DFT results

Q: What does r²SCAN+D3(BJ) give for Br1 H1 I1 Lu1 [P6₃mc, hexagonal]?
A: The electron band mass is 0.72 m_e.

Task: estimate the HISS+SOC result for Cd2 Sn1 Te4 Tl2 [C2/m, monoclinic] (remark: doubtful).
Answer: electron band mass 0.37 m_e